First-principles data

formula	space group	case	method	PBEsol phonon thermal conductivity in the c direction at 300 K from the Boltzmann transport equation [W m-1 K-1]
Na6OTe2	P-3m1	temperature: 300, grain: 20	DFT-PBEsol	1.11
lithium calcium germanate	I-42m	temperature: 300, grain: 20	DFT-PBEsol	4.82